Compound; Space group; System; Functional; Calculated Eg [eV]
Sc4NS; C2/m; (010) surface, 10.0 Å film; HSE06 hybrid DFT; 0.00
PtIn2; I4/mcm; (101) surface, 8.5 Å film; r2SCAN meta-GGA; 0.00
AgZnIn; P3m1, no. 156; -; HSE06 hybrid DFT; 0.00
(100)-oriented CoIn5 surface; I4/mcm, no. 140; 10.4 Å film; HSE06 hybrid DFT; 0.00